Q: What does derived from r²SCAN and from the RPA on formation and cohesion (on r²SCAN's orbitals) give for triclinic ordered ReSe0.5S1.5 (P-1)?
A: The volumetric heat of formation (RPA, exothermic positive) is 4.55 kJ/cm³.

Task: estimate the derived from r²SCAN and from the RPA on formation and cohesion (on r²SCAN's orbitals) result for FeB-type YCu (Pnma).
Answer: volumetric heat of formation (RPA, exothermic positive) 1.81 kJ/cm³

Task: estimate the derived from r²SCAN and from the RPA on formation and cohesion (on r²SCAN's orbitals) result for tetragonal Li2Pd6B (P4/mmm).
Answer: volumetric heat of formation (RPA, exothermic positive) 3.31 kJ/cm³

Task: estimate the derived from r²SCAN and from the RPA on formation and cohesion (on r²SCAN's orbitals) result for orthorhombic BaMg2S3 (Cmcm).
Answer: volumetric heat of formation (RPA, exothermic positive) 10.79 kJ/cm³